Simulation summary

the gas-phase reaction TaH5 → TaH4 + H was studied in PBE0-D3(BJ), where its d_reactant(Ta-H), leaving ligand equals 1.780 Å, its total bond order to the leaving ligand (Wiberg-Mayer analysis) equals 0.91, its relaxed force constant of the bond that breaks equals 198 N/m, its atoms-in-molecules (AIM) charge on the leaving ligand in the reactant equals -0.52 e and its bond snapping energy (electronic, unrelaxed fragments) equals 344 kJ/mol. Within optB88-vdW//r2SCAN+rVV10, the reaction BuCHCH2 → C6H12(CH3)* (in which the surface's Si-C bond parts, with what it took from the surface in brackets; BuCHCH2 = 1-hexene) on methylated amorphous SiO2 (a model of SiOCH), with 2.8 Si-CH3 and 1.4 OH per nm² (1.45 nm² cell) (remark: not checked against measurements; one patch of a glass that a learned potential made; the slab may have a lower form) is found to have a final-state energy with products adsorbed, relative to reactants at infinite separation of -1.23 eV.